Task: estimate the BEEF-vdW result for the neutral silver vacancy (next to 10 Ag and 2 Al) in Ag-Al compound Ag$_{7}$Al in #12 (32-atom cell).
Answer: density of states within about 0.4 eV of the Fermi level 0.294 states/eV per atom